Simulation summary

## cubic Sr2ScNbO6 (space group #225)
MACE-MPA-0+D3(BJ) (machine-learned potential) results
Voigt–Reuss–Hill shear modulus: 90.00 GPa
Hill-averaged Young's modulus: 225.4 GPa
elastic modulus C11: 300.2 GPa
elastic modulus C12: 77.52 GPa
elastic modulus C44: 78.03 GPa
VRH Poisson's ratio: 0.252

## Ca3In2Al (space group P4/mmm)
PET-MAD-S 1.6 (machine-learned potential) results
Voigt–Reuss–Hill shear modulus: 23.00 GPa
Hill-averaged Young's modulus: 56.98 GPa
elastic modulus C11: 48.65 GPa
elastic modulus C12: 29.55 GPa
elastic modulus C13: 30.67 GPa
elastic modulus C33: 47.78 GPa

## rhombohedral BeMg3Se4 (space group #160)
PET-OMat-S (machine-learned potential) results
Voigt–Reuss–Hill shear modulus: 17.76 GPa
Hill-averaged Young's modulus: 47.53 GPa
elastic modulus C11: 72.64 GPa
elastic modulus C12: 35.68 GPa
elastic modulus C13: 32.18 GPa
elastic modulus C33: 97.99 GPa

## orthorhombic TiSiO4 (space group #20)
GGA-PBEsol results
Voigt–Reuss–Hill shear modulus: 25.91 GPa
Hill-averaged Young's modulus: 72.10 GPa
VRH Poisson's ratio: 0.391
longitudinal sound speed in the polycrystalline material: 8.765 km/s
aggregate shear-wave velocity V_S: 3.707 km/s

## cubic Zn3CdO4 (space group #215)
PET-MAD-S 1.6 (machine-learned potential) results
Voigt–Reuss–Hill shear modulus: 31.29 GPa
Hill-averaged Young's modulus: 87.20 GPa
largest normal-mode wavenumber at the simulation cell's Brillouin-zone center: 519.6 1/cm
ZnO–CdO mixing energy (F-43m endmembers as reference): 19.83 meV atom⁻¹
VRH Poisson's ratio: 0.394
longitudinal sound speed in the polycrystalline material: 5.426 km/s

## monoclinic Ni2Ge3O8 (space group #12)
GGA-PBEsol results
Voigt–Reuss–Hill shear modulus: 74.34 GPa
Hill-averaged Young's modulus: 192.9 GPa
maximum atom-resolved spin moment: 1.556 μ_B
VRH Poisson's ratio: 0.298
longitudinal sound speed in the polycrystalline material: 6.644 km/s
aggregate shear-wave velocity V_S: 3.567 km/s

## orthorhombic Ag2CdSiS2Se2 (space group #42)
PET-OMAD-S (machine-learned potential) results
Voigt–Reuss–Hill shear modulus: 14.94 GPa
Hill-averaged Young's modulus: 41.40 GPa
VRH Poisson's ratio: 0.386
longitudinal sound speed in the polycrystalline material: 3.942 km/s
aggregate shear-wave velocity V_S: 1.699 km/s
elastic-constant Debye temperature T_D: 200.4 K

## orthorhombic AlCoRuNi (space group #47)
r²SCAN results
remark: doubtful
Voigt–Reuss–Hill shear modulus: 104.1 GPa
Hill-averaged Young's modulus: 266.3 GPa
VRH Poisson's ratio: 0.278
longitudinal sound speed in the polycrystalline material: 6.398 km/s
aggregate shear-wave velocity V_S: 3.546 km/s
elastic-constant Debye temperature T_D: 509.3 K

## tetragonal Cd4HgSeTe4 (space group #119)
Stillinger-Weber (force field) results
Voigt–Reuss–Hill shear modulus: 20.22 GPa
Hill-averaged Young's modulus: 52.68 GPa
elastic modulus C11: 73.47 GPa
elastic modulus C12: 25.83 GPa
elastic modulus C13: 34.08 GPa
elastic modulus C33: 65.81 GPa

## tetragonal LiAgAl2Te4 (space group #121)
PET-OMat-S (machine-learned potential) results
Voigt–Reuss–Hill shear modulus: 14.86 GPa
Hill-averaged Young's modulus: 39.07 GPa
elastic modulus C11: 47.56 GPa
elastic modulus C12: 32.37 GPa
elastic modulus C13: 26.59 GPa
elastic modulus C33: 49.95 GPa

## orthorhombic ZrPtPdAu (space group #47)
MACE-MPA-0 (machine-learned potential) results
remark: doubtful: the cell is unstable against strain in DFT
Voigt–Reuss–Hill shear modulus: 57.92 GPa
Hill-averaged Young's modulus: 157.5 GPa
VRH Poisson's ratio: 0.359
longitudinal sound speed in the polycrystalline material: 4.299 km/s
aggregate shear-wave velocity V_S: 2.013 km/s
elastic-constant Debye temperature T_D: 261.8 K

## orthorhombic Ge3SiO8 (space group #65)
GGA-PBEsol results
Voigt–Reuss–Hill shear modulus: 148.8 GPa
Hill-averaged Young's modulus: 371.1 GPa
VRH Poisson's ratio: 0.248
longitudinal sound speed in the polycrystalline material: 8.789 km/s
aggregate shear-wave velocity V_S: 5.091 km/s
elastic-constant Debye temperature T_D: 808.2 K

## monoclinic K2Na2PbO4 (space group #12)
MACE-MPA-0 (machine-learned potential) results
Voigt–Reuss–Hill shear modulus: 24.97 GPa
Hill-averaged Young's modulus: 63.07 GPa
VRH Poisson's ratio: 0.263
longitudinal sound speed in the polycrystalline material: 4.339 km/s
aggregate shear-wave velocity V_S: 2.462 km/s
elastic-constant Debye temperature T_D: 312.7 K

## In3TaS4 (space group I-43m)
GGA-PBEsol results
Voigt–Reuss–Hill shear modulus: 6.36 GPa
Hill-averaged Young's modulus: 17.65 GPa
elastic modulus C11: 56.04 GPa
elastic modulus C12: 11.31 GPa
elastic modulus C44: 1.73 GPa

## Ag2Pt5 (space group I4/mmm)
PET-MAD-S 1.6 (machine-learned potential) results
Voigt–Reuss–Hill shear modulus: 39.03 GPa
Hill-averaged Young's modulus: 108.6 GPa
elastic modulus C11: 245.0 GPa
elastic modulus C12: 117.3 GPa
elastic modulus C13: 140.9 GPa
elastic modulus C33: 208.3 GPa

## tetragonal Mg2TeH2 (space group #139)
PET-MAD-S 1.6 (machine-learned potential) results
Voigt–Reuss–Hill shear modulus: 25.40 GPa
Hill-averaged Young's modulus: 66.37 GPa
elastic modulus C11: 136.2 GPa
elastic modulus C12: 28.91 GPa
elastic modulus C13: 22.90 GPa
elastic modulus C33: 99.65 GPa